Simulation summary

- bare W(110) surface, reaction Mo(NMe2)4 → Mo(NMe2)3* + NMe2* (Mo(NMe2)4 = tetrakis(dimethylamido)molybdenum) at a full inhibitor layer of (dimethylamino)trimethylsilane (bound by SiMe3(NMe2) → SiC5H14N* + ½ H2; 2.0 per nm²), less one molecule per cell,, 1.48 nm² periodic slab, gas held at 10 Pa: transition-state theory on rev-vdW-DF2//r2SCAN+rVV10 (remark: not checked against measurements; with estimated vibrations) Arrhenius activation energy of the reaction from the adsorbed state (250 °C) 0.69 eV, log10 of the rate constant of the reaction from the adsorbed state in s⁻¹ (250 °C) 6.4, log10 of the reverse rate constant in s⁻¹ (250 °C) 8.3, log10 of the forward rate per site in s⁻¹, ignoring the reverse reaction (250 °C) 4.1
- methylated a-SiO2 (SiOCH model) with 2.8 Si-CH3 and 1.4 OH per nm², reaction O-H* + Ru(EtCp)2 → O-Ru(EtCp)* + EtCpH (Ru(EtCp)2 = bis(ethylcyclopentadienyl)ruthenium) at a full inhibitor layer of pivalic acid (bound by tBuCOOH + OH* → C5H9O2* + H2O; 0.7 per nm²), 1.45 nm² periodic slab, gas held at 10 Pa: transition-state theory on HSE06-D3(BJ)//r2SCAN+rVV10 (remark: not checked against measurements; one patch of a glass that a learned potential made; the slab may have a lower form; with estimated vibrations) Arrhenius activation energy of the reaction from the adsorbed state (250 °C) 2.62 eV, log10 of the rate constant of the reaction from the adsorbed state in s⁻¹ (250 °C) -12.0, log10 of the reverse rate constant in s⁻¹ (250 °C) 7.6, Arrhenius activation energy of desorption of the gaseous product (250 °C) 1.12 eV, log10 of the rate constant of desorption of the gaseous product in s⁻¹ (250 °C) 8.5, log10 of the reaction probability per collision (250 °C) -23.3
- NH2/NH-terminated amorphous Si3N4 (4.3 NH2/nm², 4.3 NH/nm²), reaction N-H* + Hf(OtBu)4 → N-Hf(OtBu)3* + tBuOH (Hf(OtBu)4 = tetrakis(tert-butoxo)hafnium) at a full inhibitor layer of acetylacetone (enol) (bound by Hacac + NH2* → C5H7O2* + NH3; 3.4 per nm²), less one molecule per cell,, 1.16 nm² periodic slab, gas held at 10 Pa: transition-state theory on optB88-vdW//r2SCAN+rVV10 (remark: not checked against measurements; a higher saddle may lie on the way; crowded by its periodic images; its edge-sharing tetrahedra may be unusually reactive; one patch of a glass that a learned potential made; the slab has a lower form; with estimated vibrations) Arrhenius activation energy of the reaction from the adsorbed state (250 °C) 3.93 eV, log10 of the rate constant of the reaction from the adsorbed state in s⁻¹ (250 °C) -24.8
- a-Al2O3 (7.2 OH/nm²), reaction O-[C3H9Si]* + Mo(NMe2)4 → O-Mo(NMe2)3* + [C3H9Si]NMe2 (Mo(NMe2)4 = tetrakis(dimethylamido)molybdenum) at a full inhibitor layer of (dimethylamino)trimethylsilane (bound by SiMe3(NMe2) + H* → SiC3H9* + C2H7N; 2.7 per nm²), 1.11 nm² periodic slab, gas held at 10 Pa: transition-state theory on HSE06-D3(BJ)//r2SCAN+rVV10 (remark: not checked against measurements; one patch of a glass that a learned potential made; the slab has a lower form; with estimated vibrations) Arrhenius activation energy of the reaction from the adsorbed state (250 °C) 2.50 eV, log10 of the rate constant of the reaction from the adsorbed state in s⁻¹ (250 °C) -14.7, log10 of the reverse rate constant in s⁻¹ (250 °C) 9.7, log10 of the reaction probability per collision (250 °C) -27.2